Simulation summary

Crystal & Case & Theory & Remark & Result \\
\hline
formation of Al(CH3)2* and Cl* from Al(CH3)2Cl* on the Al/Sc-terminated Al3Sc(111) slab with Br preadsorbed at an areal density of 7.7 nm⁻² & cell cross-section 1.16 nm^2 & rev-vdW-DF2 & the saddle has no imaginary mode on a rigid slab; the saddle is mainly another motion than the bond's breaking & length of the breaking Al-Cl bond in the transition state 3.20 Å; Bader charge on the adsorbate in the transition state (net) -0.03 e; zero-point energy correction to the forward activation energy 0.02 eV \\
Al(CH3)3Cl* → Al(CH3)3* + Cl* on Rh(100) & - & rev-vdW-DF2 & further bonds break past the saddle & length of the breaking Al-Cl bond in the transition state 2.92 Å; ν_imag of the transition state (magnitude, slab frozen) 41 cm^-1; Bader charge on the adsorbate in the transition state (net) -0.43 e; zero-point energy correction to the forward activation energy -0.07 eV \\